Computed values

Q: What does HSE06 give for the Mg_In–N_P pair in zinc-blende InP (lowest-energy configuration for each charge state)?
A: The defect relaxation volume in charge state -1 at EF = E_VBM is -29.8 Å^3, the relaxation volume for q = -1, EF at the CBM is -44.0 Å^3, the rate of change of the formation energy with equibiaxial tensile strain in (001), charge -1, Fermi level at the top of the valence band is 120 meV/%, the dE_f/dε for uniaxial stress ∥ [110] (ε > 0 in tension, q = -1, EF = E_VBM, min. over orientations) is 57 meV/% and the max. dE_f/dε over orientations (uniaxial stress ∥ [110], tensile ε > 0, q = -1, EF = E_VBM) is 61 meV/%.

Q: What does r2SCAN give for the C_O–Ca_Al pair in alpha-Al2O3 in R-3c, rhombohedral (lowest-energy configuration for each charge state) (remark: not checked against measurements)?
A: The defect relaxation volume in charge state +1 at EF = E_VBM is 18.6 Å^3, the relaxation volume for q = +1, EF at the CBM is 26.6 Å^3, the rate of change of the formation energy with equibiaxial tensile strain in (001), charge +1, Fermi level at the top of the valence band is -265 meV/%, the dE_f/dε for uniaxial stress ∥ [100] (ε > 0 in tension, q = +1, EF = E_VBM, min. over orientations) is -126 meV/% and the max. dE_f/dε over orientations (uniaxial stress ∥ [100], tensile ε > 0, q = +1, EF = E_VBM) is -76 meV/%.

Task: estimate the HSE06 result for the N_C–S_C pair in 4H-SiC (lowest-energy configuration for each charge state) (remark: the pair may not be bound; not checked against measurements).
Answer: defect relaxation volume in charge state +2 at EF = E_VBM 7.6 Å^3, relaxation volume for q = +2, EF at the CBM 8.4 Å^3, rate of change of the formation energy with equibiaxial tensile strain in (001), charge +2, Fermi level at the top of the valence band -273 meV/%, dE_f/dε for uniaxial stress ∥ [100] (ε > 0 in tension, q = +2, EF = E_VBM, min. over orientations) -119 meV/% and max. dE_f/dε over orientations (uniaxial stress ∥ [100], tensile ε > 0, q = +2, EF = E_VBM) -101 meV/%

Task: estimate the HSE06 result for Zn on Ga's site next to a vacancy of P in zinc-blende GaP in F-43m (in its lowest form at each charge) (remark: not checked against measurements).
Answer: defect relaxation volume in charge state -1 at EF = E_VBM -12.4 Å^3, relaxation volume for q = -1, EF at the CBM -9.1 Å^3, (dE_f/dε_∥)_min over orientations, (001) biaxial strain, tension positive, q = -1, EF = E_VBM 41 meV/%, max. slope of formation energy vs. (001) biaxial tensile strain across orientational variants of the defect, q = -1, EF = VBM 149 meV/%, dE_f/dε for uniaxial stress ∥ [110] (ε > 0 in tension, q = -1, EF = E_VBM, min. over orientations) 8 meV/% and max. dE_f/dε over orientations (uniaxial stress ∥ [110], tensile ε > 0, q = -1, EF = E_VBM) 127 meV/%

Q: What does HSEsol give for the Ca_Ga–Mg_Ga pair in beta-Ga2O3 in C2/m, monoclinic (lowest-energy configuration for each charge state) (remark: the pair may not be bound; not checked against measurements)?
A: The defect relaxation volume in charge state -1 at EF = E_VBM is 16.3 Å^3 and the relaxation volume for q = -1, EF at the CBM is 9.1 Å^3.

Task: estimate the r2SCAN result for the Ti_Al–v_Al pair in B3 AlAs (in the most stable geometry along its diffusion pathway) (remark: not checked against measurements).
Answer: defect relaxation volume in charge state -2 at EF = E_VBM -6.0 Å^3 and relaxation volume for q = -2, EF at the CBM 0.3 Å^3

Task: estimate the HSEsol result for the La_Hf–Ti_Hf pair in zircon-type HfSiO4 (lowest-energy configuration for each charge state) (remark: not checked against measurements).
Answer: relaxation volume in charge state 0 10.8 Å^3

Task: estimate the r2SCAN result for S migration by the interstitial mechanism in CoSi in P213 (at the highest saddle for diffusion in three dimensions, S next to 3 Co and 3 Si) (remark: rough, from a coarse k-mesh).
Answer: relaxation volume 22.1 Å^3

Task: estimate the r2SCAN result for the N_O–Sr_Hf pair in Hf1 O4 Zr1 in Pc, monoclinic (ordered phase of the alloy, minimum-energy defect configuration at each q) (remark: not checked against measurements).
Answer: relaxation volume in charge state 0 16.7 Å^3

Task: estimate the DD-r²SCAN result for the v_Se–v_Zn pair in zinc-blende ZnSe (lowest-energy configuration for each charge state) (remark: not checked against measurements).
Answer: defect relaxation volume in charge state +1 at EF = E_VBM 7.3 Å^3, relaxation volume for q = +1, EF at the CBM 18.5 Å^3, (dE_f/dε_∥)_min over orientations, (001) biaxial strain, tension positive, q = +1, EF = E_VBM -51 meV/%, max. slope of formation energy vs. (001) biaxial tensile strain across orientational variants of the defect, q = +1, EF = VBM -12 meV/%, dE_f/dε for uniaxial stress ∥ [110] (ε > 0 in tension, q = +1, EF = E_VBM, min. over orientations) -38 meV/% and max. dE_f/dε over orientations (uniaxial stress ∥ [110], tensile ε > 0, q = +1, EF = E_VBM) 3 meV/%

Q: What does DD-r²SCAN give for the Si_Hf–Li_i pair in monoclinic HfO2 in P2_1/c, monoclinic (lowest-energy configuration for each charge state) (remark: not checked against measurements)?
A: The defect relaxation volume in charge state -1 at EF = E_VBM is 11.0 Å^3, the relaxation volume for q = -1, EF at the CBM is 9.7 Å^3, the rate of change of the formation energy with equibiaxial tensile strain in (001), charge -1, Fermi level at the top of the valence band is -214 meV/% and the linear coefficient of E_f(ε) for uniaxial stress in the [100] direction, ε > 0 in tension, charge state -1, εF at the VBM is -151 meV/%.

Task: estimate the HSE06 result for the Be_Al–Li_Al pair in w-AlN (lowest-energy configuration for each charge state) (remark: not checked against measurements).
Answer: defect relaxation volume in charge state -1 at EF = E_VBM -0.1 Å^3, relaxation volume for q = -1, EF at the CBM -7.1 Å^3, rate of change of the formation energy with equibiaxial tensile strain in (001), charge -1, Fermi level at the top of the valence band -138 meV/%, dE_f/dε for uniaxial stress ∥ [100] (ε > 0 in tension, q = -1, EF = E_VBM, min. over orientations) -63 meV/% and max. dE_f/dε over orientations (uniaxial stress ∥ [100], tensile ε > 0, q = -1, EF = E_VBM) -41 meV/%

Q: What does DD-r²SCAN give for the point defect Fe_Si in β-Si3N4 (lowest-energy configuration for each charge state) (remark: not checked against measurements)?
A: The defect relaxation volume in charge state -2 at EF = E_VBM is 10.6 Å^3 and the relaxation volume for q = -2, EF at the CBM is 6.1 Å^3.

Q: What does DD-r²SCAN give for the S_As–v_In pair in CuAu-I ordered InGaAs2 (ordered phase of the alloy, minimum-energy defect configuration at each q) (remark: the spin is unsure; not checked against measurements)?
A: The relaxation volume in charge state 0 is -22.3 Å^3, the formation energy sensitivity to equibiaxial tensile strain in the (001) plane for the defect with charge 0, ∂E_form/∂ε is 164 meV/%, the minimum strain derivative of the defect formation energy over orientations, uniaxial tension along [100] of the tetragonal cell, charge state 0 is 49 meV/% and the strain coefficient of the formation energy (tension positive) for uniaxial loading along [100] of the tetragonal cell with free lateral relaxation, most positive over orientations, charge 0 is 112 meV/%.

Q: What does HSE06 give for the point defect Hg_Zn in B4 ZnO (lowest-energy configuration for each charge state) (remark: not checked against measurements)?
A: The relaxation volume in charge state 0 is 9.3 Å^3, the formation energy sensitivity to equibiaxial tensile strain in the (001) plane for the defect with charge 0, ∂E_form/∂ε is -87 meV/% and the slope of defect formation energy vs. axial tensile strain, uniaxial stress in the [100] direction, q = 0 is -25 meV/%.

Q: What does r2SCAN give for the point defect P_i in orthorhombic Ni1 Si1 in Pnma, orthorhombic (preferred site: substitutional P_Si with a Si_Ni antisite and an off-lattice Ni, nearest neighbours of P: 5 Ni, 2 Si) (remark: rough, from a coarse k-mesh)?
A: The relaxation volume is 17.6 Å^3.

Task: estimate the r2SCAN result for C on Si's site next to Hf on Si's site in alpha-quartz SiO2 in P3221 (in its lowest form at each charge) (remark: not checked against measurements).
Answer: defect relaxation volume in charge state +1 at EF = E_VBM 14.3 Å^3 and relaxation volume for q = +1, EF at the CBM 29.2 Å^3

Q: What does HSE06 give for Fe on Ga's site next to O on N's site in wurtzite GaN in P63mc (in its lowest form at each charge) (remark: not checked against measurements)?
A: The defect relaxation volume in charge state +1 at EF = E_VBM is 1.6 Å^3, the relaxation volume for q = +1, EF at the CBM is 7.7 Å^3, the rate of change of the formation energy with equibiaxial tensile strain in (001), charge +1, Fermi level at the top of the valence band is -67 meV/%, the dE_f/dε for uniaxial stress ∥ [100] (ε > 0 in tension, q = +1, EF = E_VBM, min. over orientations) is -26 meV/% and the max. dE_f/dε over orientations (uniaxial stress ∥ [100], tensile ε > 0, q = +1, EF = E_VBM) is -16 meV/%.

Q: What does r2SCAN give for F bound to the W vacancy in trigonal C1 W2 in P-31m, trigonal (F coordinated by 3 W and 1 C) (remark: rough, from a coarse k-mesh)?
A: The relaxation volume is 0.4 Å^3.

Task: estimate the r2SCAN result for Ag on Ge's site in diamond-cubic Ge in Fd-3m (in its lowest form at each charge) (remark: the spin is unsure).
Answer: defect relaxation volume in charge state +1 at EF = E_VBM 5.5 Å^3, relaxation volume for q = +1, EF at the CBM 13.0 Å^3, (dE_f/dε_∥)_min over orientations, (001) biaxial strain, tension positive, q = +1, EF = E_VBM -97 meV/%, max. slope of formation energy vs. (001) biaxial tensile strain across orientational variants of the defect, q = +1, EF = VBM 97 meV/%, dE_f/dε for uniaxial stress ∥ [110] (ε > 0 in tension, q = +1, EF = E_VBM, min. over orientations) -47 meV/% and max. dE_f/dε over orientations (uniaxial stress ∥ [110], tensile ε > 0, q = +1, EF = E_VBM) 47 meV/%

Q: What does HSE06 give for the Au_Si–Sn_Si pair in diamond cubic Si in Fd-3m, cubic (lowest-energy configuration for each charge state) (remark: the spin is unsure)?
A: The relaxation volume in charge state 0 is 13.8 Å^3, the lower bound over defect orientations of the formation energy change per unit tensile biaxial strain in the (001) plane, defect charge 0 is -168 meV/%, the (dE_f/dε_∥)_max over orientations, (001) biaxial strain, tension positive, q = 0 is -76 meV/%, the lowest slope of formation energy vs. tensile strain among defect orientations, uniaxial stress along [110], charge 0 is -150 meV/% and the rate of change of the formation energy with uniaxial-stress tensile strain along [110], q = 0, highest value over orientations is -2 meV/%.

Task: estimate the DD-r²SCAN result for a vanadium dopant on a zinc site in zinc-blende ZnS (lowest-energy configuration for each charge state) (remark: not checked against measurements).
Answer: defect relaxation volume in charge state +1 at EF = E_VBM 5.6 Å^3, relaxation volume for q = +1, EF at the CBM 15.5 Å^3, rate of change of the formation energy with equibiaxial tensile strain in (001), charge +1, Fermi level at the top of the valence band -22 meV/% and linear coefficient of E_f(ε) for uniaxial stress in the [110] direction, ε > 0 in tension, charge state +1, εF at the VBM -11 meV/%

Q: What does r2SCAN give for the point defect F_i in tetragonal O2 Ru1 in P4_2/mnm, tetragonal (alternative low site, F in a 2 Ru + 4 O environment, host O displaced, 1.19 Å from the nearest perfect-lattice O site) (remark: run without spin, though r2SCAN would give the crystal moments; rough, from a coarse k-mesh)?
A: The relaxation volume is 3.4 Å^3.

Q: What does PBEsol give for the point defect K_i in anatase TiO2 in I4_1/amd, tetragonal (in the most stable geometry along its diffusion pathway) (remark: not checked against measurements)?
A: The defect relaxation volume in charge state +1 at EF = E_VBM is 16.8 Å^3 and the relaxation volume for q = +1, EF at the CBM is 15.6 Å^3.

Q: What does DD-r²SCAN give for the C_N–C_N pair in sinoite (Si2N2O) (lowest-energy configuration for each charge state) (remark: not checked against measurements)?
A: The defect relaxation volume in charge state +2 at EF = E_VBM is 3.4 Å^3, the relaxation volume for q = +2, EF at the CBM is 23.7 Å^3, the rate of change of the formation energy with equibiaxial tensile strain in (001), charge +2, Fermi level at the top of the valence band is 122 meV/% and the linear coefficient of E_f(ε) for uniaxial stress in the [100] direction, ε > 0 in tension, charge state +2, εF at the VBM is -26 meV/%.